- CdZn5Se4Te2 (Cm): HSE06 hybrid DFT calculated widest DOS gap near the Fermi level E_F 1.585 eV, calculated E_LUMO − E_HOMO 1.585 eV
- MoSn2O6 (P42/mnm), (001) surface, 19.4 Å film: DFT-LDA (remark: doubtful: it includes the strain energy of another functional's geometry) surface energy per unit area 0.3 J/m2
- Ca4SnP (P4/mmm): DFT-LDA near-Fermi-level density of states (DOS, window half-width ≈ 0.4 eV) 0.522 states/eV per atom
- VReCoPt (P2/m): GGA-PBEsol (remark: doubtful: it relaxed to a cell whose proportions differ from the given one's by over 8%) cell volume per atom 13 A^3/atom
- Hf3Te2 (I4/mmm), Rh replacing Hf (RhHf) (10-fold site), 1/15 substitution: LDA+U+SOC near-Fermi-level density of states (DOS, window half-width ≈ 0.4 eV) 0.645 states/eV per atom
- K2NiF4-type Ba2ZrO4, Ga replacing Zr (GaZr), 1/5 substitution: GGA-PBEsol (remark: doubtful) energy of substitution 6.6 eV
- HfRhAs (P-62m), (10-10) surface, 22.9 Å film: MS1 near-Fermi-level density of states (DOS, window half-width ≈ 0.2 eV) 0.430 states/eV per atom
- chalcopyrite AgInTe2, Se replacing Te (SeTe), 1/16 substitution: GGA-PBEsol energy of substitution -0.2 eV
- Si2Se (Cmcm): DFT-LDA cell volume per atom 22 A^3/atom
- Ag2Cu5 (I4/mmm), (001) surface, 11.9 Å film: HSE06 hybrid DFT near-Fermi-level density of states (DOS, window half-width ≈ 0.2 eV) 0.220 states/eV per atom
- A-type La2O3: GGA-PBEsol calculated E_gap 3.8 eV; vs observed: band gap 5.8 eV (hexagonal)
- Pt8Al, thin film exposing the (100) face, around 8 Å thick, {110} surface in the parent cubic setting, substitutional Cu on the outermost Pt sites: GGA-PBEsol near-Fermi-level density of states (DOS, window half-width ≈ 0.2 eV) 0.577 states/eV per atom
- TaNb3V2C3 (P3m1), neutral Ta vacancy, 36-atom cell: r2SCAN+rVV10+SOC near-Fermi-level density of states (DOS, window half-width ≈ 0.4 eV) 0.531 states/eV per atom
- Ag2TeI6 (P-31m), atomically thin sheet, 1L nanosheet: MGGAC calculated E_gap 2.2 eV
- L12 Fe3Ge: PBEsol+DMFT largest local d moment surviving at long times in the paramagnet 1.500 μ_B, largest equal-time local magnetic moment of any d shell 2.175 μ_B
- KBr2Cl (Cm): HSE06 hybrid DFT (remark: doubtful: it relaxed to a cell whose proportions differ from the given one's by over 8%) calculated widest DOS gap near the Fermi level E_F 3.330 eV, calculated E_LUMO − E_HOMO 3.330 eV
- kesterite Cu2ZnSnSe4, I replacing Se (ISe), 1/20 substitution: DFT-LDA (remark: doubtful) M_tot per cell 0.002 μ_B, maximum spin magnetic moment on a single atom 0.000 μ_B
- Pd3AuZn4 (P4/mmm), (110) surface, 10.2 Å film: GGA-PBEsol (remark: doubtful) near-Fermi-level density of states (DOS, window half-width ≈ 0.2 eV) 0.323 states/eV per atom
- SnSi13 (I-4m2): SCAN calculated widest DOS gap near the Fermi level E_F 0.512 eV, calculated E_LUMO − E_HOMO 0.512 eV
- YbAl2Ge2 (P-3m1), (0001) surface, 6.7 Å film: GGA-PBEsol surface energy per unit area 1.0 J/m2
- La3Rh4Ga2 (C2/m), (010) surface, film 4.2 angstroms in thickness: r2SCAN meta-GGA near-Fermi-level density of states (DOS, window half-width ≈ 0.2 eV) 0.687 states/eV per atom
- WTiSi2C4 (P3m1), Sn substituting for Si (site 2 of 2), 25% Sn: DFT-LDA near-Fermi-level density of states (DOS, window half-width ≈ 0.4 eV) 0.288 states/eV per atom
- VMoSb4 (Cm), Re substituting for Mo, 1 in 6: mBEEF (remark: doubtful: it includes the strain energy of another functional's geometry) energy of substitution 1.0 eV
- B8 BaO, (11-20) surface, film 15.0 angstroms in thickness: MACE-MPA-0 (machine-learned potential) surface energy per unit area 0.5 J/m2
- Ta3MoZn8 (P3m1), Ga replacing Zn (GaZn) (site 1 of 4), 1/24 substitution: GGA-PBEsol energy of substitution -0.4 eV
- Cu3CaYS4 (P-43m): r2SCAN meta-GGA ΔE_f -1.0 eV atom⁻¹
- Ir5Au (P2/m): PET-OMat-S (machine-learned potential) cell volume per atom 15 A^3/atom
- MoNiCu (P-6m2), (11-20) surface, 8.2 Å film: r2SCAN meta-GGA average nearest-neighbor distance 2.424 Å, slab thickness between the outermost nuclei 6.471 Å, minimum nearest-neighbour distance 2.331 Å
- SnSi6Ge7 (Cm), Sb replacing Ge (SbGe) (site 7 of 7), 1/21 substitution: r2SCAN+SOC (remark: doubtful) energy of substitution 1.1 eV
- Mn4GaGe (Cmcm): r2SCAN meta-GGA magnetic moment per atom 2.4 μ_B/atom
- YScSb2 (Pmmn), (010) surface, film 12.0 angstroms in thickness: HSE06 hybrid DFT calculated E_gap 0.0 eV
- Ag3Cu (R-3m): EAM (force field) elastic constant C44 29.26 GPa, Hill-averaged Poisson ratio 0.364, longitudinal wave velocity of the polycrystalline aggregate 3.974 km/s, aggregate shear-wave velocity V_S 1.837 km/s, Debye temperature from elastic constants 245.4 K